A sheet of InGaSeTe (P63mc) (1 layer) was studied in PET-MAD-S 1.6+D3(BJ) (machine-learned potential), where its cleavage energy equals 0.29 J/m². In3GaSb4 (C2) was studied in r2SCAN+SOC, where its electronic density of states near the Fermi level (within about 0.4 eV) equals 0.394 states/eV per atom. Within r2SCAN, a sulfur dopant on an antimony site (next to 4 Ga and 2 Sb) in In2Ga3Sb5 (#22) (1 in 15) is found to have a length of lattice vector a of 3.188 Å, a b-axis length of 7.888 Å, a unit-cell edge length c of 39.62 Å, a doped-site bond distance d_avg, averaged over the 6 nearest neighbours of 2.852 Å and a relative variation of the volume per atom of -0.810 %. Cu substituting for Ru in RuO2 (Pa-3) (1 in 8) was studied in LDA, where its electronic density of states near the Fermi level (within about 0.4 eV) equals 0.588 states/eV per atom. Within r2SCAN, Ca2AlO4 (I4/mmm) is found to have an electronic density of states near the Fermi level (within about 0.4 eV) of 0.720 states/eV per atom. Within r2SCAN, the (100) Cd3SSeTe surface (#44) (8.7 Å film) is found to have an avg. NN distance r_NN of 2.593 Å, a film thickness (nucleus to nucleus) of 7.122 Å and a shortest interatomic distance d_min of 2.503 Å. Within PBEsol, Ba2CaRuO6 (#225) (remark: not the ground state) is found to have an electronic density of states near the Fermi level (within about 0.2 eV) of 0.518 states/eV per atom, a spin polarization near E_F of 78.75 %, a Hill-averaged shear modulus G_H of 60.23 GPa, a polycrystalline Young's modulus (Hill) of 155.2 GPa, a stiffness matrix element C11 of 237.3 GPa and a stiffness matrix element C12 of 64.26 GPa. Within PBEsol+DMFT, a (10-10)-oriented film of Ti3In (about 10 Å thick, with Al for the outermost In) is found to have a highest long-lived on-site d-electron moment in the paramagnetic (PM) phase of 0.631 μB, a highest instantaneous on-site magnetic moment of the d electrons of 1.794 μB and a mass enhancement m*/m of 1.370. A neutral vacant titanium site in Sc4TiN5 (#139) (50-atom cell, from the pure elements) was studied in PET-OMat-S (machine-learned potential), where its formation enthalpy equals 4.16 eV. SrPb3Te4 (#65) was studied in TPSSh, where its calculated maximum gap around the Fermi energy equals 1.481 eV and its calculated energy gap between occupied and unoccupied states equals 1.481 eV. Within mBEEF, a calcium dopant on an iridium site in NbIr (#123) (1 in 16) (remark: doubtful: it includes the strain energy of another functional's geometry) is found to have an energy of substitution of 3.80 eV. A 2D form of zirconium disulphide (#166) (2 layers) was studied in LDA, where its average electron effective mass equals 0.42 m₀. Ti4Pd2Si3Ge (Amm2) was studied in r2SCAN+SOC, where its V/N equals 15.0 A^3/atom. Within HSE06+D3, a 2D form of SiBiTe3 (#148) (3 layers) is found to have an avg. NN distance r_NN of 2.599 Å, a thickness excluding van der Waals radii of 18.58 Å and a mean interlayer spacing ⟨d⟩ of 7.313 Å. Within r2SCAN, an iodine dopant on a selenium site in a sheet of vanadium(IV) selenide (7.14% I) (remark: doubtful) is found to have a work function φ of 5.00 eV. K substituting for Ba in BaMgAu (P-6m2) (1 in 8) was studied in PET-MAD-S 1.6 (machine-learned potential), where its energy of substitution equals 0.99 eV.